First-principles data

Within LDA, the (10-10) surface plane of LaY2ScIn4 (space group R-3m, No. 166) (7.6 Å thick) (remark: doubtful: it includes the strain energy of another functional's geometry) is found to have a γ_surf of 1.1 J/m².
Within LDA, the (101) surface plane of ScCuOS (space group P4/nmm, No. 129) (6.6 Å thick) is found to have a γ_surf of 0.7 J/m².
Within PBEsol, the (010) surface plane of BeCdSe2 (space group Pna21, No. 33) (11.9 Å thick) is found to have a γ_surf of 0.4 J/m².
Within r2SCAN, the (11-20) surface of Zr2TiVC4 (space group R3m) (4.7 Å film) is found to have a γ_surf of 3.3 J/m².